First-principles data

Ce2MgNi2 in P4/mbm by DFT (r2SCAN) => average volume of cerium atoms by Bader partitioning 22.0 Å^3, average volume of magnesium atoms by Bader partitioning 12.4 Å^3, average volume of nickel atoms by Bader partitioning 22.6 Å^3
KNaAs3 in Fmmm by r2SCAN+rVV10 shifted to the HSE06 gap => theoretical energy difference ΔE (absorption onset minus band gap) 0.46 eV, E$_{onset}$ (direct absorption, α = 10/μm) 1.04 eV, direct absorption coefficient at 589 nm 15 per μm, η$_{max}$ of an ideal 0.5 μm thick solar cell (direct transitions only) 4.7 %
Eu-Ga compound Eu$_{3}$Ga$_{2}$ in C2/c by DFT (r2SCAN) => stiffness coefficient c$_{44}$ 17.3 GPa, stiffness coefficient c$_{55}$ 23.8 GPa, stiffness coefficient c$_{66}$ 19.2 GPa, stiffness coefficient c$_{15}$ -15.9 GPa, stiffness coefficient c$_{25}$ 11.6 GPa, stiffness coefficient c$_{35}$ 0.9 GPa
yttrium scandium phosphide YSc$_{5}$P$_{6}$ in C2/m by hybrid DFT (HSE06) => theoretical energy band gap 0.00 eV
gallium iridium sulfide GaIrS in Pmn2$_{1}$ by DFT (r2SCAN) => stiffness coefficient c$_{44}$ 119 GPa, stiffness coefficient c$_{55}$ 59.8 GPa, stiffness coefficient c$_{66}$ 96.0 GPa
Br$_{8}$NOs$_{2}$ in C2/m by r2SCAN+rVV10 shifted to the HSE06 gap => theoretical energy difference ΔE (absorption onset minus band gap) 0.06 eV, E$_{onset}$ (direct absorption, α = 10/μm) 0.87 eV, η$_{max}$ of an ideal 0.5 μm thick solar cell (direct transitions only) 24.4 %
Rh-Ir-Cu compound Rh$_{2}$IrCu in P4/mmm by DFT (r2SCAN) => real part of the dielectric function at 633 nm -29, ε$_{2}$ at 633 nm 33
barium silver indium selenide Ba$_{4}$AgInSe$_{6}$ in P2$_{1}$/c by r2SCAN+rVV10 => Ag 4d orbital occupancy per atom 9.9, barycentre of the filled part of the Ag 4d band referenced to the valence band edge E$_{v}$ -3.27 eV, Ba 5p orbital occupancy per atom 6.0, barycentre of the filled part of the Ba 5p band referenced to the valence band edge E$_{v}$ -12.56 eV, In 5s orbital occupancy per atom 1.0, barycentre of the filled part of the In 5s band referenced to the valence band edge E$_{v}$ -6.46 eV
magnesium rhodium fluoride MgRhF$_{6}$ in R-3 by hybrid DFT (HSE06) => theoretical energy band gap 2.19 eV
CuIMnO$_{6}$ in P4$_{2}$nm by DFT (r2SCAN) => maximum local spin magnetic moment μ$_{spin}$ within a sphere 3.19 μ_B, average spin splitting within 1 eV below the valence band maximum 0.046 eV, mean spin-splitting energy over the first 1 eV of the unoccupied bands 0.063 eV, energy of the most stable non-altermagnetic spin configuration with respect to the most stable altermagnetic one 9.9 meV per magnetic atom
Mg-Au-Zn compound Mg$_{2}$Au$_{3}$Zn$_{4}$ in C2/m by DFT (r2SCAN) => ε$_{2}$ at 0.5 eV excluding the intraband (Drude) term 58, ε$_{2}$ at 0.75 eV excluding the intraband (Drude) term 49, ε$_{2}$ at 1 eV excluding the intraband (Drude) term 47, ε$_{2}$ at 1.25 eV excluding the intraband (Drude) term 46, ε$_{2}$ at 1.5 eV excluding the intraband (Drude) term 39, ε$_{2}$ at 2 eV excluding the intraband (Drude) term 23
CsCoF4 in I4/mcm by r2SCAN+U => E_above_hull 0.0 meV atom⁻¹, D$_{calc}$ 4.36 g/cm^3
sodium lithium cerium oxide Na$_{3}$LiCe$_{2}$O$_{6}$ in C2/m by DFT (r2SCAN) => density of states effective mass for electrons 17 m0, effective density of states in the conduction band at 300 K 1.8e+21 per cm³, energy separation between the two lowest conduction bands 0.06 eV, effective mass of a hole (m*$_{h}$) 3.2 m0, valence-band density-of-states effective mass 4.5 m0, effective DOS N$_{v}$ (T = 300 K) 2.4e+20 per cm³
ordered YAs$_{0.25}$P$_{0.75}$ in Cmmm by DFT (r2SCAN) => enthalpy of formation -1.85 eV per atom
lead chloride iodide in Pnma by r2SCAN+rVV10 shifted to the HSE06 gap => RI (long-wavelength limit) 2.55, high-frequency relative permittivity 6.49, 589 nm refractive index 2.74, long-wavelength refractive-index anisotropy 0.103, birefringence Δn at 589 nm 0.125, Abbe value 11
GeS$_{3}$Si in P2$_{1}$/c by r2SCAN+rVV10 => bulk modulus K 21 GPa